Formula & Symmetry & Case & Method & Remark & Result \\
\hline
hydroxylated monoclinic ZrO2(001), with 7.5 bridging OH per nm², after replacing 5.6 OH per nm² by F & - & reaction OH(surface) + 1/2 F2(g) → F(surface) + 1/2 O2(g) + 1/2 H2(g), 1.07 nm² cell & HSE06//r2SCAN+rVV10 & not checked against measurements & mean reaction energy between zero coverage and this coverage -0.74 eV \\
clean a-InGaZnO4 & - & band of the antisymmetric Zn-O stretch of O bonded to Al and two Zn (one mode per cell) at the reacting site after the step AlMe2* → AlMe* + Me* (earlier: AlMe3 monomer dissociates at its bond to Me), in-plane cell area of 1.2 nm² & PBEsol & one small patch, and a learned potential made the glass; the product may have lower forms & d_avg of the bonds involved in the stretching mode 1.933 Å \\
a single Mg adatom at a close-packed step of Nb(110) & - & - & transition-state theory on r2SCAN+rVV10 with PBEsol's prefactor & this method missed its lab check on barriers; the program warned about an electronic state; the slab's magnetism may be an artefact; the prefactor is assumed, and may be tenfold off & per-path rate constant for interlayer exchange down the step at 25 °C 5.6e-06 s⁻¹; per-path rate constant for interlayer exchange down the step at 100 °C 0.018 s⁻¹; per-path rate constant for interlayer exchange down the step at 250 °C 180 s⁻¹; per-path rate constant for interlayer exchange down the step at 400 °C 30000 s⁻¹ \\
rutile SnO2 & P42/mnm & In on Sn's site next to In on Sn's site, charge -1, spin 1/2, about Cs symmetry, nucleus: Sn with 6 O at 2.03 to 2.09 Å, 3.71 Å from the atom with the most spin & r2SCAN on HSE06 geometries & - & atomic spin population (Voronoi partitioning) -0.001 electrons \\
bixbyite In2O3 & Ia-3, no. 206 & nitrogen–zirconium complex (N_O–Zr_In), charge state 0, C1 symmetry & PBEsol at r2SCAN's lattice & - & N–Zr bond length at the defect 2.073 Å \\
amorphous HfO2 on amorphous Al2O3 & - & Hf atom (bonded to 6 O at 2.07 to 2.26 Å and 1 Al at 3.10 Å; 2.1 Å from the defect's centre; 1.4 Å into the amorphous HfO2 from the interface) at an O vacancy (charge 0; 0.1 Å into the amorphous Al2O3 from the interface) in a stack & PBEsol ΔSCF on HSE06 geometries & atoms' shifts narrowly missed their lab check; one small model of the interface; a lower structure may be missing; the frozen core made Hf's shifts 21% too large in test molecules & ΔEB(Hf 4f) referenced to the average line position inside the a-HfO2 layer without the defect -0.17 eV; Hf 4f core-level shift in the initial-state approximation, relative to the average for atoms inside the amorphous HfO2 in the absence of the defect 0.12 eV; core-hole screening part of the hafnium 4f XPS peak shift from the mean position inside the defect-free amorphous HfO2 layer -0.29 eV \\
bilayer of BiTeI (I-Bi-Te from the bottom) on BiTeI (Te-Bi-I from the bottom) midway between AbC AcB and AbC BaC stacking & - & stacking listed bottom to top, anions in uppercase & RPA@PBEsol on r2SCAN+rVV10 geometries & not checked against measurements; sensitive to the layer spacing, which this method didn't relax & E − E(AbC AcB) 15.74 meV per unit cell \\
the reaction Al(N(CH3)2)2F* → Al(N(CH3)2)2* + F* on Al/Ru-terminated RuAl(110) & - & - & harmonic transition-state theory on RPBE//rev-vdW-DF2 & - & log10 k_fwd (s⁻¹) at 200 °C 1.0; log10 k_fwd (s⁻¹) at 300 °C 3.2; log10 k_fwd (s⁻¹) at 400 °C 4.8; 300 °C reverse rate constant per site at unit coverages, log10(k/s⁻¹) 13.1; log10 of the reaction probability per gas-surface collision at 300 °C -6.6 \\
fivefold-coordinated site on FeF3(01-12) & - & reaction Fe(hfac)3* → Fe vacancy + Fe(hfac)3(g) at a top Fe atom (originally bonded to 5 F), surface area of 1.33 nm² per cell & r2SCAN+rVV10 & not checked against measurements; a state may be metastable; another spin state is close in energy; crowded by its periodic images & desorption energy of the etching product 2.77 eV \\
first transition state in the aqueous cleavage of the Si-O bond of Si(OSiH3)3-OH (a cluster model of SiO2) by water (helped by acetic acid) & - & 3 further explicit waters, etchant at 1 mol/L, associative path; at this point: Si-O forms & ωB97M-V/SMD//B3LYP-D4 & - & WBI(Si–O_leaving) 0.69; IAO charge on the central Si atom 1.89 e; IAO atomic charge on the departing O atom -0.85 e; Si-O Wiberg bond order (forming bond) 0.23 \\
amorphous Si2N2O surface bearing 1.7 NH2 groups, 3.4 OH groups and 3.4 NH groups per square nanometer & - & etch step (*N)(*O)2Si(OH) + H2O(g) → (*N)(*O)Si(OH)2 + *OH (H2O breaking the Si-O back bond), scission of the 1.63 Å bond at the Si with starting bonds Si-O 1.62, 1.63, 1.63 Å and Si-N 1.71 Å, in-plane cell area 1.18 nm² & HSE06-D3(BJ)//r2SCAN+rVV10 & not checked against measurements; its edge-sharing tetrahedra may be unusually reactive; one patch of a glass that a learned potential made; one site of one small amorphous model; the surface is metastable, as it has a lower form & ΔE (separated reactants → product) 0.41 eV \\
cubic Y2O3 & Ia-3, no. 206 & nickel-for-yttrium substitution, charge 0, spin 1/2, on the Y site with 6 O at a mean 2.28 Å, about Ci symmetry, nucleus: Y with 6 O at 2.23 to 2.34 Å, 3.96 Å from the atom with the most spin, mean of 2 alike & PBEsol on HSE06 geometries & - & atomic spin population (Voronoi partitioning) 0.000 electrons \\
near-interface Si dangling bond (Si_3 back-bonds) with added SH, Al2O3 on Si(001) & - & 0.9 Å below the upper Al2O3/Si(001) interface (interface 1), in the Si & HSE06 & one site in one model; the passivant also bonds to other atoms & net spin moment, q = 0 0.00 Bohr magnetons \\
amorphous GaZnO_x (Ga/Zn = 1/5) & - & Zn atom (bonded to 5 O at 1.93 to 2.14 Å), undefected host, quenched structure no. 3 & HSE06 on r2SCAN geometries & such values missed their lab check; a learned potential made the glass & C_Q (e²qQ/h) of ⁶⁷Zn 6.8 MHz \\
near-interfacial V_Si center in a Si3N4-on-Si(111) stack & - & 0.7 Å into the Si from interface 1, at a site bonded to 1 N + 3 Si, Fermi level at the VBM of Si, against Si & r2SCAN & one site in one model; not checked against measurements & defect formation energy in charge state -2 5.36 eV \\
Ir_Ta defect 3.3 Å beneath the Si-terminated (10-12) surface of TaSi2 & - & - & RPBE on rescaled rev-vdW-DF2 geometries & the same calculation in rev-vdW-DF2 missed its lab check on pure metals & E_sub (Ir replacing Ta, solid Ir and Ta as references) 0.67 eV; solute segregation energy (zero at the corresponding site 4.2 Å deep, negative where this site is more stable) -0.38 eV \\